DFT results

When CsCuWS4 (space group P2_1/m, monoclinic) is calculated with r2SCAN+rVV10, the Cs 5p electron count per atom (filled states) is 6.0, the occupied Cs 5p band centre relative to the VBM is -8.01 eV, the Cu 3d electron count per atom (filled states) is 9.6, the occupied Cu 3d band centre relative to the VBM is -2.28 eV, the W 5d electron count per atom (filled states) is 4.7 and the S 3p electron count per atom (filled states) is 4.6.
When NaCu4O(PO4)2Cl (space group P2_1/c, monoclinic) is calculated with r2SCAN+U, the Cl 3p electron count per atom (filled states) is 5.7 and the occupied Cl 3p band centre relative to the VBM is -1.35 eV.
We ran r2SCAN+U on Na5MnZr2F15 (space group Cmcm, orthorhombic) and found that its Mn 3d electron count per atom (filled states) is 5.1, its occupied Mn 3d band centre relative to the VBM is -1.77 eV, its Zr 4d electron count per atom (filled states) is 1.5, its occupied Zr 4d band centre relative to the VBM is -5.55 eV, its F 2p electron count per atom (filled states) is 5.7 and its occupied F 2p band centre relative to the VBM is -4.34 eV.
We ran r2SCAN on CaBi2RhO6 (space group P2_1/c, monoclinic) and found that its O 2p electron count per atom (filled states) is 5.0 and its occupied O 2p band centre relative to E_F is -3.57 eV.
When SrAgAu2Al (space group I-4m2, tetragonal) is calculated with r2SCAN, the Ag 4d electron count per atom (filled states) is 9.8, the occupied Ag 4d band centre relative to E_F is -4.90 eV, the Au 5d electron count per atom (filled states) is 9.7, the occupied Au 5d band centre relative to E_F is -4.86 eV, the Al 3p electron count per atom (filled states) is 2.5 and the occupied Al 3p band centre relative to E_F is -3.15 eV.
We ran r2SCAN on AgInHfS3 (space group Cmcm, orthorhombic) and found that its Ag 4d electron count per atom (filled states) is 9.8, its occupied Ag 4d band centre relative to the VBM is -3.91 eV, its In 5s electron count per atom (filled states) is 1.4, its occupied In 5s band centre relative to the VBM is -4.05 eV, its In 5p electron count per atom (filled states) is 1.5 and its Hf 5d electron count per atom (filled states) is 2.6.
We ran r2SCAN on LiPb2PdO6 (space group P2_1/c, monoclinic) and found that its O 2p electron count per atom (filled states) is 4.9 and its occupied O 2p band centre relative to E_F is -4.03 eV.
We ran r2SCAN on ordered VW0.75Mo0.25 (space group Pmmm, orthorhombic) and found that its V 3d electron count per atom (filled states) is 3.9, its occupied V 3d band centre relative to E_F is -1.60 eV, its W 5d electron count per atom (filled states) is 5.0, its occupied W 5d band centre relative to E_F is -2.18 eV, its Mo 4d electron count per atom (filled states) is 5.4 and its occupied Mo 4d band centre relative to E_F is -2.11 eV.